{"compound": "Li2CaTiO4", "space_group": "I-42m", "method": "r2SCAN", "nearest-neighbour bond length d(Ti–O) [Å]": 1.82, "nearest-neighbour bond length d(Li–O) [Å]": 1.97, "nearest-neighbour bond length d(Ca–O) [Å]": 2.36}
{"compound": "monoclinic CdCu2SiSe3S", "space_group": "No. 8", "method": "r2SCAN", "rate of change of the band gap with pressure [meV/GPa]": 56.2, "calculated dE_g/d ln V [eV]": -3.95, "calculated direct-gap volume deformation potential a_V [eV]": -3.95, "K [GPa]": 70.3}
{"compound": "tetragonal MnTcSrP2", "space_group": "No. 119", "method": "r2SCAN", "avg. Bader charge (Sr) [e]": 1.43, "avg. Bader charge (Tc) [e]": 0.12, "avg. Bader charge (Mn) [e]": 0.71, "avg. Bader charge (P) [e]": -1.13}
{"compound": "tetragonal GaZnCo2", "space_group": "No. 123", "method": "r2SCAN", "ε′(633 nm)": 0.63, "imaginary part of the dielectric function at 633 nm": 21}
{"compound": "triclinic Ag6SeSCl2", "space_group": "No. 1", "method": "r2SCAN", "electron occupation of the 3p subshell per chlorine atom": 5.6, "chlorine 3p band centre (filled states only, valence band top at zero) [eV]": -3.27}
{"compound": "C7H7NS4W", "space_group": "P-1", "method": "r2SCAN+rVV10 shifted to the HSE06 gap", "refractive index in the long-wavelength limit": 2.22, "electronic part of the relative permittivity (ε_el)": 4.91, "589 nm refractive index": 2.41, "double refraction at long wavelengths": 0.282, "birefringence Δn at 589 nm": 0.365, "direct-transition absorption onset at α = 1 × 10⁴ cm⁻¹ [eV]": 2.30}
{"compound": "monoclinic C8H6Br2Cl2CuN4", "space_group": "No. 14", "method": "r2SCAN+rVV10 shifted to the HSE06 gap", "calculated absorption onset relative to the band gap [eV]": 0.09, "direct-transition absorption onset at α = 10 × 10⁴ cm⁻¹ [eV]": 4.18, "absorption coefficient at 589 nm from direct transitions [per μm]": 0.00, "ideal solar cell efficiency for a 0.5 μm thick absorber with direct absorption only [%]": 6.6}
{"compound": "rhombohedral ZnNa6F12", "space_group": "No. 148", "method": "r2SCAN", "V/N [Å^3/atom]": 13.1}
{"compound": "tetragonal AuAgO2", "space_group": "No. 98", "method": "r2SCAN", "nearest-neighbour bond length d(Au–O) [Å]": 2.05, "nearest-neighbour bond length d(Ag–O) [Å]": 2.23}
{"compound": "barite-type barium chromate", "method": "r2SCAN", "VB1–VB2 splitting [eV]": 0.00}
{"compound": "tetragonal NbIrMgO6", "space_group": "No. 102", "method": "r2SCAN", "electron effective mass in the ab plane [m_e]": 3.8}
{"compound": "cubic Rh12Sc4P", "space_group": "No. 229", "method": "r2SCAN", "remark": "metallic, and in good metals electrons carry most of the heat", "B/G": 2.86, "speed of longitudinal sound waves [km/s]": 5.63, "transverse acoustic velocity [km/s]": 2.75, "Debye sound velocity v_D [km/s]": 3.09, "Debye temperature θ_D [K]": 373, "amorphous limit of the lattice thermal conductivity [W/(m·K)]": 1.0}